First-principles data

[r2SCAN] amorphous indium gallium oxide with an atomic In:Ga ratio of 1:1, O atom (neighbours Ga at 1.85 Å (which has 4 O), In at 2.04 Å (4 O), In at 2.14 Å (6 O); H at 2.26 Å; 2.26 Å from the defect) at interstitial H (charge -1; as H on metal; nearest metals Ga at 1.5 Å, In at 1.9 Å, In at 3.1 Å, Ga at 3.2 Å and Ga at 3.2 Å) (remark: such values missed their lab check; a learned potential made the glass; usually not the lowest form at this charge): quadrupole coupling C_Q of ¹⁷O = 3.43 MHz, field-gradient asymmetry η = 0.85
[PBE0-D3(BJ)//ωB97X-D3(BJ)] gas-phase electron-impact dissociative ionization e + SiCl2(OH) → SiCl(OH)⁺ + Cl + 2e (remark: not checked against measurements): thermochemical threshold energy at 0 K = 12.14 eV
[HSE06 on r2SCAN geometries] a-In–Ga–Zn–O with cation ratio In:Ga:Zn = 3:1:2, O atom (bonded to 3 In and 1 Zn; 3.76 Å from the defect) at interstitial H (charge -1; as H on metal; nearest metals Zn at 1.6 Å, Zn at 1.7 Å, Ga at 3.1 Å, In at 3.3 Å and In at 3.3 Å) (remark: such values missed their lab check; a learned potential made the glass; usually not the lowest form at this charge): quadrupole coupling C_Q of ¹⁷O = 1.45 MHz
[ωB97M-V//ωB97X-D3(BJ)] gaseous GaMe2(tBu), name: (tert-butyl)dimethylgallium: vertical ionization energy = 8.45 eV